URhP₂ (P4/nmm)
functional: PBEsol
heat of formation: -0.8 eV per atom

Hf₃Co₂Pt₂Si₅ (Pmm2)
functional: OFR2
average DOS within approximately ±0.4 eV of the Fermi level: 0.480 states/eV per atom